Simulation summary

Task: estimate the r2SCAN+rVV10 with HSE06 band edges result for a film of anti-K2NiF4-type Ca4P2O(001) on hexagonal BN(0001).
Answer: VBO (Ca4P2O − BN) 3.20 eV and CBO (Ca4P2O − BN) -0.28 eV